First-principles data

Crystal	System	Method	Remark	Adsorption energy (negative if bound) [eV]
N,N'-diisopropylacetamidine adsorbed on α-cristobalite SiO2(101) with 4.9 single silanols per nm²	coverage 0.61 per nm², intact	RPBE-D3//r2SCAN+rVV10	the same calculation in r2SCAN+rVV10 missed its lab check	-1.13